(0001)-cut slab of B4 (wurtzite, P63mc) ZnO with 6 cationic layers and vacuum on both sides, (2×2) cell, NH2⁻(ads) on the (+) face, H⁺(ads) on the (−) face, 3 of each per 36 Å² / r²SCAN+rVV10 (remark: not checked against measurements; the relaxation didn't fully converge) / mean cation q_Bader (cation layer 1 from the +P face): 1.26 e / mean cation q_Bader (cation layer 2 from the +P face): 1.26 e / mean cation q_Bader (cation layer 3 from the +P face): 1.26 e / mean cation q_Bader (cation layer 4 from the +P face): 1.26 e / mean cation q_Bader (cation layer 5 from the +P face): 1.25 e / mean cation q_Bader (cation layer 6 from the +P face): 1.23 e